InAl$_3$P$_4$ (space group P-43m), point defect $\mathrm{Zr_{In}}$, an ordered alloy, with the pure elements as reservoirs / rev-vdW-DF2 with HSE06 band edges (remark: not checked against measurements) / formation energy with Fermi level in mid gap -0.09 eV / most stable charge with Fermi level in mid gap 1 e
rhombohedral lanthanum aluminate (space group R-3c), Bi substituting for Al, using elemental reference phases for the atomic chemical potentials / r2SCAN with HSE06 band edges (remark: not checked against measurements) / formation energy with Fermi level in mid gap 9.64 eV / most stable charge with Fermi level in mid gap 2 e
GaAl$_3$P$_4$ (space group P-43m), point defect $\mathrm{C_{Al}}$, an ordered alloy, with the pure elements as reservoirs / r2SCAN with HSE06 band edges (remark: not checked against measurements) / formation energy with Fermi level in mid gap 4.97 eV / most stable charge with Fermi level in mid gap 1 e
luzonite Ga$_3$AlAs$_4$ (space group P-43m), point defect $\mathrm{H_{As}}$, an ordered alloy, with the pure elements as reservoirs / r2SCAN with HSE06 band edges (remark: not checked against measurements) / formation energy with Fermi level in mid gap 3.41 eV / most stable charge with Fermi level in mid gap 0.00 e